1. YHf2Rh3 (space group P4/mmm), (101) surface, 9.2 Å film: LDA electron work function 3.9 eV
2. Ag<sub>3</sub>Cu<sub>2</sub>(110) (space group I4/mmm), film thickness 5.9 Å: PBEsol (remark: doubtful) DOS within ~0.2 eV of E<sub>F</sub> 0.340 states/eV per atom
3. Tl<sub>2</sub>CuAsO<sub>4</sub> (space group P2<sub>1</sub>), neutral V<sub>Tl</sub> (3-fold site), calculated in a cell of 32 atoms: DD-RSH-CAM (remark: doubtful) theoretical largest eigenvalue gap in the neighborhood of the Fermi level 2.428 eV
4. YAu4Sn (space group P4/mmm), (110) surface, 10.3 Å film: LDA DOS within ~0.2 eV of E<sub>F</sub> 0.360 states/eV per atom
5. AuCuF<sub>6</sub> (space group P2<sub>1</sub>/c): r2SCAN frequency of the lowest Γ-point optical mode (negative values denote imaginary frequencies) 62.26 1/cm
6. FeNiSb6 (space group C2/m), neutral Sb interstitial, 32-atom cell, from the pure elements: SG4 (remark: doubtful: it includes the strain energy of another functional's geometry) E<sub>form</sub> 0.8 eV
7. LaTaO<sub>4</sub> (space group Cmc2<sub>1</sub>): evGW0@r²SCAN theoretical largest eigenvalue gap in the neighborhood of the Fermi level 5.592 eV, theoretical electronic gap between occupied and empty levels 5.592 eV
8. CaLa<sub>2</sub>Se<sub>4</sub> (space group I-42d), I<sub>Se</sub>, 1 out of 16: PBEsol energy of substitution 1.5 eV
9. Au14CuGe (space group Amm2), neutral Ge-on-Au antisite (site 4 of 7), 32-atom cell: PBEsol DOS within ~0.4 eV of E<sub>F</sub> 0.334 states/eV per atom
10. Pd3Te2 (space group R32), (0001) surface, 10.6 Å film: SG4 DOS within ~0.2 eV of E<sub>F</sub> 0.733 states/eV per atom
11. Fe<sub>3</sub>As(111) (space group Pm-3m), film thickness 4.1 Å: HSE06 (remark: doubtful) electron work function 4.3 eV
12. Sr<sub>3</sub>AuIn<sub>3</sub>Ge<sub>2</sub>(10-10) (space group P-62m), film thickness 19.6 Å: r2SCAN DOS within ~0.2 eV of E<sub>F</sub> 0.320 states/eV per atom
13. beta-GaSe (space group P63/mmc), B substituting for Se, 1 in 16: LDA (remark: doubtful: the moment doesn't fit the electron count, so bands are partly filled on this k-mesh) cell spin magnetic moment 0.686 μB, maximum site-projected spin moment 0.023 μB
14. SiN<sub>2</sub> (space group Pa-3), Cu<sub>Si</sub>, 1 out of 8: DD-RSH-CAM theoretical largest eigenvalue gap in the neighborhood of the Fermi level 3.321 eV, theoretical electronic gap between occupied and empty levels 0.000 eV, cell spin magnetic moment 1 μB, maximum site-projected spin moment 0.968 μB
15. In<sub>3</sub>Al<sub>2</sub>P<sub>3</sub>As<sub>2</sub>(100) (space group Imm2), film thickness 8.2 Å: HSE06 mean nearest-neighbor separation 2.452 Å, distance between the top and bottom atomic planes of the slab 7.306 Å, shortest interatomic distance 2.327 Å
16. 413 MAX phase Ti<sub>4</sub>AlN<sub>3</sub>, C<sub>N</sub> (site 1 of 2), 16.7% C-doped: HSE06 theoretical electronic gap between occupied and empty levels 0.000 eV
17. RuI3 (space group P63/mcm), Co substituting for Ru, 1 in 6: r2SCAN (remark: doubtful: the cells may be in different spin or electronic states, so their differences needn't come from the stated change) DOS within ~0.4 eV of E<sub>F</sub> 0.580 states/eV per atom
18. Ca3NiAl3Si2 (space group P-62m): r2SCAN formation enthalpy -0.5 eV/atom
19. ordered PbS<sub>0.5</sub>Se<sub>0.5</sub>(110) (space group I4<sub>1</sub>/amd), film thickness 8.5 Å: PET-OMat-S (machine-learned potential) γ<sub>surf</sub> 0.2 J m-2
20. InCrS<sub>3</sub>, neutral V<sub>In</sub> in a sheet, calculated in a cell of 20 atoms: r²SCAN+rVV10 (remark: doubtful) E<sub>vac</sub> − E<sub>VBM</sub> 6.6 eV
21. Cd6ZnS4Se3 (space group R3m), Sb substituting for S (site 3 of 4), 1 in 12: MACE-MPA-0 (machine-learned potential) energy of substitution 1.8 eV
22. SrAuAs (space group P-6m2), (11-20) surface, 4.4 Å film: PBEsol γ<sub>surf</sub> 0.9 J m-2
23. AgNCO (space group P21/m), As substituting for O, 1 in 8: DSH (remark: doubtful) theoretical largest eigenvalue gap in the neighborhood of the Fermi level 1.484 eV
24. Ru<sub>3</sub>Ir(100) (space group Imm2), film thickness 6.8 Å: PBEsol DOS within ~0.2 eV of E<sub>F</sub> 1.306 states/eV per atom